PtSrSb (P-6m2), neutral V(Sb), 24-atom supercell; LDA; average DOS within approximately ±0.4 eV of the Fermi level: 0.523 states/eV per atom
Al3Cu2Ir2Ru3 (P-1), neutral V(Ru) (14-fold site), pure-element reservoirs, 30-atom supercell; r²SCAN; formation enthalpy: 1.1 eV